Computed values

ensemble Monte Carlo (on r2SCAN's valleys corrected by HSE06) run on CdZn3Se4 (space group P-43m) finished: electron velocity roll-off from the peak field Ep to 2E_p = 35 %, electron peak velocity v_peak = 1.83 10⁷ cm/s, electric field to reach 90% of the maximum electron drift velocity = 22 kV/cm, Monte Carlo electron mobility along the field = 880 cm²/(V s), field strength at which the electron drift velocity vd peaks = 28 kV/cm, ensemble-averaged electron energy at a field strength of 100 kV/cm = 1.356 eV
ensemble Monte Carlo (on r2SCAN's valleys corrected by HSE06) run on ordered ZnSe₀.₈S₀.₂ (space group No. 160) finished: electron velocity roll-off from the peak field Ep to 2E_p = 33 %, electron peak velocity v_peak = 1.80 10⁷ cm/s, electric field to reach 90% of the maximum electron drift velocity = 29 kV/cm, Monte Carlo electron mobility along the field = 730 cm²/(V s), field strength at which the electron drift velocity vd peaks = 38 kV/cm, ensemble-averaged electron energy at a field strength of 100 kV/cm = 1.090 eV
ensemble Monte Carlo (on r2SCAN's valleys corrected by HSE06) run on ordered Sc₀.₁₂₅Ga₀.₈₇₅N (space group No. 8) finished: electron velocity roll-off from the peak field Ep to 2E_p = 40 %, electron peak velocity v_peak = 2.98 10⁷ cm/s, electric field to reach 90% of the maximum electron drift velocity = 140 kV/cm, Monte Carlo electron mobility along the field = 1800 cm²/(V s), field strength at which the electron drift velocity vd peaks = 200 kV/cm, ensemble-averaged electron energy at a field strength of 300 kV/cm = 1.147 eV
ensemble Monte Carlo (on r2SCAN's valleys corrected by HSE06) run on Mg2HgSe3 (space group Cc) finished: electron velocity roll-off from the peak field Ep to 2E_p = 31 %, electron peak velocity v_peak = 1.58 10⁷ cm/s, electric field to reach 90% of the maximum electron drift velocity = 46 kV/cm, Monte Carlo electron mobility along the field = 360 cm²/(V s), field strength at which the electron drift velocity vd peaks = 60 kV/cm, ensemble-averaged electron energy at a field strength of 100 kV/cm = 0.665 eV
ensemble Monte Carlo (on r2SCAN's valleys corrected by HSE06) run on CuAlSeS (space group I212121) finished: electron velocity roll-off from the peak field Ep to 2E_p = 14 %, electron peak velocity v_peak = 1.472 10⁷ cm/s, electric field to reach 90% of the maximum electron drift velocity = 36 kV/cm, Monte Carlo electron mobility along the field = 730 cm²/(V s), ensemble-averaged electron energy at a field strength of 100 kV/cm = 0.324 eV, average electron transit velocity for the first 50 nm traveled in a 100 kV/cm field = 1.88 10⁷ cm/s
ensemble Monte Carlo (on r2SCAN's valleys corrected by HSE06) run on CdSc₂S₄ (space group No. 227) finished: electron velocity roll-off from the peak field Ep to 2E_p = 32 %, electron peak velocity v_peak = 1.592 10⁷ cm/s, electric field to reach 90% of the maximum electron drift velocity = 120 kV/cm, Monte Carlo electron mobility along the field = 230 cm²/(V s), field strength at which the electron drift velocity vd peaks = 150 kV/cm, ensemble-averaged electron energy at a field strength of 100 kV/cm = 0.108 eV